Calculated properties

transition-state theory on rev-vdW-DF2//r²SCAN+rVV10 predicts that butylsilane adsorbed on clean W(110) surface (1.13 nm² periodic slab, gas held at 10 Pa) (remark: this method missed its lab check on desorption) has a base-10 logarithm of the equilibrium fractional coverage of the intact adsorbate at 250 °C, without reactions of 0.0. transition-state theory on rev-vdW-DF2//r²SCAN+rVV10 gives acetic acid adsorbed on β-Si3N4(0001) with 6.0 OH and 6.0 NH per nm² (1.50 nm² cell, gas at 10 Pa) (remark: not checked against measurements; the slab has a lower form) a base-10 logarithm of the equilibrium fractional coverage of the intact adsorbate at 250 °C, without reactions of -6.2. transition-state theory on optB88-vdW//r²SCAN+rVV10 gives pyrrole adsorbed on methylated amorphous SiO2 (a model of SiOCH), with 2.8 Si-CH3 and 1.4 OH per nm² (1.45 nm² cell, gas at 10 Pa) (remark: not checked against measurements; one patch of a glass that a learned potential made; the slab may have a lower form) a base-10 logarithm of the equilibrium fractional coverage of the intact adsorbate at 250 °C, without reactions of -5.0. transition-state theory on rev-vdW-DF2//r²SCAN+rVV10 gives tetrakis(tert-butoxo)hafnium adsorbed on a full inhibitor layer of acetylacetone (enol) (bound by Hacac → C5H7O2* + ½ H2; 2.5 per nm²), less one molecule per cell, on clean Ru(0001) surface (1.57 nm² periodic slab, gas held at 10 Pa) (remark: not checked against measurements; with estimated vibrations) a base-10 logarithm of the equilibrium fractional coverage of the intact adsorbate at 250 °C, without reactions of -7.8. transition-state theory on r²SCAN+rVV10 predicts that Mo(CO)6 adsorbed on a full inhibitor layer of CF3COOH (bound by CF3COOH + OH* → C2O2F3* + H2O; 3.6 per nm²), less one molecule per cell, on amorphous Al₂O₃ with 7.2 OH/nm² (1.11 nm² periodic slab, gas held at 10 Pa) (remark: not checked against measurements; one patch of a glass that a learned potential made; the slab has a lower form; with estimated vibrations) has a base-10 logarithm of the equilibrium fractional coverage of the intact adsorbate at 250 °C, without reactions of -2.9. transition-state theory on optB88-vdW//r²SCAN+rVV10 predicts that bis(cyclopentadienyl)cobalt adsorbed on a full inhibitor layer of acetylacetone (enol) (bound by Hacac → C5H7O2* + ½ H2; 2.7 per nm²), less one molecule per cell, on clean Co(0001) surface (1.47 nm² periodic slab, gas held at 10 Pa) (remark: not checked against measurements; with estimated vibrations) has a base-10 logarithm of the equilibrium fractional coverage of the intact adsorbate at 250 °C, without reactions of -2.0. transition-state theory on r²SCAN+rVV10 gives HfCl4 adsorbed on a full inhibitor layer of hexafluoroacetylacetone (enol) (bound by Hhfac → C5HO2F6* + ½ H2; 2.7 per nm²), less one molecule per cell, on clean Cu(111) surface (1.48 nm² periodic slab, gas held at 10 Pa) (remark: not checked against measurements; with estimated vibrations) a base-10 logarithm of the equilibrium fractional coverage of the intact adsorbate at 250 °C, without reactions of -1.4. transition-state theory on r²SCAN+rVV10 gives MoCl5 adsorbed on a full inhibitor layer of butanethiol (bound by BuSH → C4H9S* + ½ H2; 5.6 per nm²) on clean TiN(100) (1.78 nm² periodic slab, gas held at 10 Pa) (remark: not checked against measurements; the adsorbed precursor is ionized, so this holds only at about one per cell; the reference layer relaxed to a lower form; with estimated vibrations) a base-10 logarithm of the equilibrium fractional coverage of the intact adsorbate at 400 °C, without reactions of -6.2. transition-state theory on HSE06-D3(BJ)//r²SCAN+rVV10 predicts that H2O adsorbed on a full inhibitor layer of methanesulfonic acid (bound by MeSO3H + OH* → CH3SO3* + H2O; 4.2 per nm²) on amorphous HfO₂ with 6.7 OH/nm² (1.19 nm² periodic slab, gas held at 10 Pa) (remark: r2SCAN+rVV10 missed its lab check on layers' densities and losses; one patch of a glass that a learned potential made) has a base-10 logarithm of the equilibrium fractional coverage of the intact adsorbate at 250 °C, without reactions of -4.6.